{"formula": "AuFeZr2", "sg": "P4/mmm", "xc": "r2SCAN", "mean spins by Hirshfeld partitioning (Fe) [μB]": 1.92}
{"formula": "RhFeZrSc", "sg": "P4mm", "xc": "r2SCAN", "mean spins by Hirshfeld partitioning (Fe) [μB]": 1.17}
{"formula": "PtFeV6", "sg": "Pm-3", "xc": "r2SCAN", "mean spins by Hirshfeld partitioning (Fe) [μB]": 1.95}
{"formula": "PdRh6Cr2", "sg": "C2/m", "xc": "r2SCAN", "mean spins by Hirshfeld partitioning (Cr) [μB]": 2.89}
{"formula": "FeNb2Ta5", "sg": "Pbam", "xc": "r2SCAN", "mean spins by Hirshfeld partitioning (Fe) [μB]": 1.71}
{"formula": "Zn3CoSr", "sg": "Pm-3m", "xc": "r2SCAN", "remark": "The state that began with all its spins parallel has lost its moments, and lies 37 meV per spin above this order in r2SCAN, which is far less than parallel spins do in the model. So its spins don't follow the model, and none of these values can be relied on", "mean spins by Hirshfeld partitioning (Co) [μB]": 1.05}
{"formula": "Ga3Fe2Ti3", "sg": "P-62m", "xc": "r2SCAN", "mean spins by Hirshfeld partitioning (Fe) [μB]": 1.72}
{"formula": "Nb3CrSr4O12", "sg": "Im-3m", "xc": "r2SCAN", "mean spins by Hirshfeld partitioning (Cr) [μB]": 2.48}
{"formula": "PdCo6Y12", "sg": "Im-3", "xc": "r2SCAN", "mean spins by Hirshfeld partitioning (Co) [μB]": 0.74}
{"formula": "MnNbHf", "sg": "Imma", "xc": "r2SCAN", "remark": "With all its spins parallel, the crystal lies 39 meV per spin above this order in r2SCAN, which is far less than in the model. So its spins don't follow the model, and none of these values can be relied on", "mean spins by Hirshfeld partitioning (Mn) [μB]": 2.90}
{"formula": "ZnFeZr6", "sg": "C2/m", "xc": "r2SCAN", "mean spins by Hirshfeld partitioning (Fe) [μB]": 1.19}
{"formula": "Hf3Co2Zn3", "sg": "P-62m", "xc": "r2SCAN", "mean spins by Hirshfeld partitioning (Co) [μB]": 0.75}
{"formula": "CuFeY2C", "sg": "P4/mmm", "xc": "r2SCAN", "mean spins by Hirshfeld partitioning (Fe) [μB]": 2.04}
{"formula": "CoMoP", "sg": "Pnma", "xc": "r2SCAN", "mean spins by Hirshfeld partitioning (Co) [μB]": 0.39}
{"formula": "ZnFeY2C", "sg": "P4/mmm", "xc": "r2SCAN", "remark": "The state that began with all its spins parallel has moments of quite other sizes, and lies 180 meV per spin above this order in r2SCAN, which is far more than in the model. So its spins don't follow the model, and none of these values can be relied on", "mean spins by Hirshfeld partitioning (Fe) [μB]": 2.05}